Crystal & Symmetry & Case & Theory & Remark & Highest Γ-point phonon frequency [cm⁻¹] \\
\hline
Al$_{2}$CoRu & #123 & [110]–[001] shear strain: +2.25% & DFT-PBEsol & without LO-TO splitting & 388 \\
ordered InSe$_{0.5}$S$_{0.5}$ & - & freestanding sheet, ε$_{biax}$ = -2% in plane & SevenNet-0 (machine-learned potential) & without LO-TO splitting & 279 \\